Simulation summary

formula	case	theory	remark	result
H_i point defect near the interface of a-La₂O₃ on a-HfO₂	6.3 Å inside a-La₂O₃ from interface 2, coordinated by 1 O (q = +1) or 4 La (q = -1)	TASK	one site in one model; a metastable level in HSE06; the H stays a proton, with its electrons on the stack's own atoms; its depth differs with its charge; the same calculation in HSE06 missed its lab check	(0/-1) charge transition level above the VBM of amorphous La₂O₃ 0.96 eV
near-interface oxygen vacancy in a-La₂O₃/a-SiO₂	1.8 Å deep in a-La₂O₃, measured from interface 1	HSE06	one site in one model; the glass itself may hold the carrier; the defect moves or rebonds away from this site; a lower structure may be missing; this method missed its lab check	(+2/0) charge transition level above the VBM of amorphous La₂O₃ 4.35 eV